First-principles data

With r2SCAN meta-GGA, we obtain for V4MnRu5 [P4/mmm] an Im ε_inter at ħω = 3 eV of 32 and an Im ε_inter at ħω = 5 eV of 12.
Calculations on CoFeSc6 [I4/mmm] with r2SCAN meta-GGA yield an Im ε_inter at ħω = 3 eV of 13 and an Im ε_inter at ħω = 5 eV of 6.0.
Calculations on Ru4Nb5Si4 [I4/m] with r2SCAN meta-GGA yield an Im ε_inter at ħω = 3 eV of 19 and an Im ε_inter at ħω = 5 eV of 9.6.
Calculations on Rh2NiCo [P4/mmm] with r2SCAN meta-GGA yield an Im ε_inter at ħω = 0.5 eV of 55, an Im ε_inter at ħω = 0.75 eV of 50, an Im ε_inter at ħω = 1 eV of 44, an Im ε_inter at ħω = 1.25 eV of 45, an Im ε_inter at ħω = 1.5 eV of 39 and an Im ε_inter at ħω = 2 eV of 30.
With r2SCAN meta-GGA, we obtain for Y3Mg3IrCu2 [P-62m] an Im ε_inter at ħω = 3 eV of 11 and an Im ε_inter at ħω = 5 eV of 4.6.
With r2SCAN meta-GGA, we obtain for CoFeTi2 [P4/mmm] an Im ε_inter at ħω = 0.5 eV of 27, an Im ε_inter at ħω = 0.75 eV of 14, an Im ε_inter at ħω = 1 eV of 15, an Im ε_inter at ħω = 1.25 eV of 19, an Im ε_inter at ħω = 1.5 eV of 23 and an Im ε_inter at ħω = 2 eV of 24.
With r2SCAN meta-GGA, we obtain for Ga3PdZr2 [Cm] an Im ε_inter at ħω = 0.5 eV of 64, an Im ε_inter at ħω = 0.75 eV of 42, an Im ε_inter at ħω = 1 eV of 31, an Im ε_inter at ħω = 1.25 eV of 23, an Im ε_inter at ħω = 1.5 eV of 20 and an Im ε_inter at ħω = 2 eV of 18.
Calculations on Na2HfSnSe4 [P2/m] with r2SCAN+rVV10 yield an Im ε_inter at ħω = 3 eV of 3.8 and an Im ε_inter at ħω = 5 eV of 9.0.